DFT results

r2SCAN run on KLiTa2O6 (Pmm2) (remark: doubtful: it includes the strain energy of another functional's geometry) finished: ΔE_f = -2.91 eV atom⁻¹
MACE-MPA-0 (machine-learned potential) run on OS3Tl2Y2 (Pm, no. 6) finished: volume per atom = 25.1 Å³ per atom